Computed values

When KCu4Bi3 (P4/mmm) is calculated with PET-OMat-S (machine-learned potential), the ΔE_f is 0.09 eV per atom.

We ran DFT-r2SCAN on TaCoNi2 (Amm2) (+1.5% (001) biaxial strain) and found that its cell volume per atom is 12.1 A^3/atom.

We ran PET-OMat-S (machine-learned potential) on Hf3Zr3PtSb2 (P-62m) and found that its bulk modulus B is 118 GPa.

We ran DFT-r2SCAN on SrPd5Ge2 (Immm) (P = 3 GPa) and found that its longest center-to-vertex distance in the Pd coordination polyhedron is 2.978 angstrom and its dilatation ΔV/V is -2.486 %.

When PbMgZnSe3 (P3m1) (lattice parameters set to PbCdZnSe3 values) is calculated with DFT-HSE06, the computed electronic band gap is 1.89 eV.

We ran SCAN+rVV10 on Ba4N4ClF (C2) and found that its D(E) averaged from about 0.2 eV below to about 0.2 eV above E_F is 0.417 states/eV per atom.

When V4WC4N (R-3m) is calculated with DFT (LDA), the ΔE_f is -0.65 eV per atom.

We ran DFT-HSE06 on TiRuRhAl (F-43m) (+2.4% (110) biaxial strain) and found that its energy difference ΔE with respect to the unstrained lattice is 20.67 meV/atom and its average in-plane stress (σ_xx + σ_yy)/2 (tensile > 0) is 10.22 GPa.

When Ba6InAu (I4/mmm) is calculated with DFT-PBEsol, the cell volume per atom is 45.9 A^3/atom.

When Ta2Re2STe7 (P3m1) (lattice parameters set to V2Re2STe7 values) is calculated with DFT-PBEsol, the computed electronic band gap is 0.00 eV.

When BaSr4Ca4 (I4/mmm) is calculated with DFT-PBEsol, the lowest zone-center optical phonon frequency (negative if imaginary) is 55.21 1/cm.

When Kr (P63/mmc) is calculated with r²SCAN+D3(BJ), the strong-absorption onset (α = 10 μm⁻¹) is 8.731 eV, the reflectance at 589 nm is 3.398 %, the refractive index n (λ = 589 nm) is 1.452, the Im(ñ) at 589 nm is 0.000, the refractive index n (λ = 193 nm) is 1.564 and the Im(ñ) at 193 nm is 0.000. In experiments on Kr (solid, Fm-3m), the refractive index is 1.367 (at 589 nm, 67 K).

When HfPt3S4Se4 (P3m1) (P = 1 GPa) is calculated with r²SCAN+D3(BJ), the cell volume per atom is 20.4 A^3/atom.

When C4H9As7 (P21/m) is calculated with rVV10, the ΔE_f is 0.25 eV per atom.

When Ga5NAs3P (R3m) is calculated with DFT-PBEsol, the cell volume per atom is 19.9 A^3/atom.

We ran HSE06@PBE on SnSi2O6 (C222) (-2.4% (001) biaxial strain) and found that its computed electronic band gap is 5.13 eV.

We ran DFT-PBEsol on InGa2BN4 (R3m) and found that its ΔE_f is -0.24 eV per atom.

When MnPb3O8 (R-3m) is calculated with r²SCAN+rVV10, the strong-absorption onset (α = 10 μm⁻¹) is 2.078 eV, the reflectance at 589 nm is 27.59 %, the refractive index n (λ = 589 nm) is 3.127, the Im(ñ) at 589 nm is 0.493, the refractive index n (λ = 193 nm) is 1.743 and the Im(ñ) at 193 nm is 1.026.

When BeZnSeTe (Ima2) is calculated with r²SCAN+D3(BJ), the ΔE_f is -0.62 eV per atom.

When ScPt2Hg (P4/mmm) is calculated with DFT-PBEsol, the lowest zone-center optical phonon frequency (negative if imaginary) is 85.81 1/cm.

We ran DFT-PBEsol on ordered AlAs0.4Sb0.6 (R3m) and found that its ΔE_f is -0.20 eV per atom.

We ran DFT-r2SCAN on FePdMn2N (P4/mmm) and found that its magnetization M is 2.11 Bohr magnetons per atom.

We ran SevenNet-l3i5 (machine-learned potential) on Cs3KRb2Te6 (Imm2) (remark: doubtful: it relaxed to a cell whose proportions differ from the given one's by over 8%) and found that its bulk modulus B is 7 GPa.

We ran rVV10 on C10HgMn2O10 (P-1) (+3% (010) biaxial strain) and found that its lowest zone-center optical phonon frequency (negative if imaginary) is 42.35 1/cm.

When Fr3HI2 (P-3m1) is calculated with PET-MAD-S 1.6+D3(BJ) (machine-learned potential), the cell volume per atom is 49.0 A^3/atom.

We ran BLYP on MnReIr8 (P4/m) (spins parallel) (remark: doubtful) and found that its cell volume per atom is 15.1 A^3/atom.

We ran PET-OMat-S (machine-learned potential) on NiMo2Si2 (C2/m) (+1% uniaxial strain along [001]) and found that its cell volume per atom is 13.5 A^3/atom.

We ran DFT-HSE06 on Li4Si2S5O (Cm) and found that its cell volume per atom is 18.0 A^3/atom.

When Ti4CoS8 (C2/m) is calculated with DFT (LDA), the computed electronic band gap is 0.00 eV.

When MgCd5SeTe5 (P3m1) (lattice parameters set to MgZn5SeTe5 values) is calculated with DFT (LDA), the computed electronic band gap is 1.09 eV.

When In5Al3P4Sb4 (R3m) is calculated with DFT-r2SCAN, the ΔE_f is -0.30 eV per atom.

We ran SG4 on IrPtCuAl3 (Cmmm) and found that its D(E) averaged from about 0.4 eV below to about 0.4 eV above E_F is 0.304 states/eV per atom.